crystal & space group & system & theory & remark & result \\
\hline
In2Te2Se & Cc & (010) surface, ending in TeSe over In & r2SCAN+rVV10 & - & perpendicular relaxation of the outermost selenium atoms away from the slab's central plane -0.07 Å; perpendicular relaxation of the outermost tellurium atoms away from the slab's central plane 0.21 Å \\
(110)-oriented Sc3RhC4 surface & C2/m & C-terminated, with Sc, C and Rh beneath & r2SCAN & - & perpendicular relaxation of the outermost carbon atoms away from the slab's central plane -0.36 Å \\
magnesium tantalate & Pbcn & Al on the Mg site (AlMg) & r2SCAN with HSE06 band edges & further charges may be stable & E(+1/0) - E_VBM 4.82 eV; donor ionization energy (+1/0) 0.94 eV \\
Pt0.254Au0.746 & Fm-3m & randomly mixed alloy & r2SCAN & - & cell volume per atom 16.9 Å³/atom \\
InTa0.25Nb0.75O4 & P2/c & random alloy & r2SCAN & - & cell volume per atom 12.1 Å³/atom \\
(110)-oriented B2AsP surface & I-42d & B2AsP-terminated, with B2AsP beneath, from the bulk band edges & r2SCAN & - & electron affinity χ 4.08 eV \\
wurtzite beryllia & - & neutral O vacancy (VO), neutral charge state & HSE06 & this method missed its lab check & E_f (μ = 1/2 E(O2), free molecule) 7.68 eV \\
(010)-oriented Bi2InS4 surface & Pbam & S-terminated, with Bi beneath & r2SCAN & - & E_surf 0.24 J/m^2 \\
(10-10)-oriented LiMg(NH3)2(BH4)3 surface & P63/m & terminated by 2 H, with H beneath, from the bulk band edges & r2SCAN & - & ionization energy 6.40 eV \\
TaPt2 & Cmcm & (110) surface, ending in Pt over Ta & r2SCAN & - & average surface stress (fxx + fyy)/2 (positive in tension) 1.9 N/m \\
(111)-oriented Ca4MgAu surface & F-43m & terminated by 3 Ca, with Ca beneath & r2SCAN & - & WF 2.78 eV \\
(001)-oriented Na2H4Te2O7 surface & P-1 & NaO-terminated, with O beneath, from the bulk band edges & HSE06 & - & ionization energy 6.50 eV \\